First-principles data

compound, symmetry, system, functional, result
trigonal Co2Pt3Ni, P-3, "neutral Ni vacancy, 36-atom cell", DFT (PBEsol), electronic DOS in a window of about ±0.4 eV centered on the Fermi energy 1.196 states/eV per atom; spin polarization P close to the Fermi level -47.48 %; net spin magnetic moment per cell 30.67 μ_B; maximum atom-resolved spin moment 1.958 μ_B
TaNi5, C2/m, "(100) surface, 3.8 Å film", HSE12s, vacuum work function 4.42 eV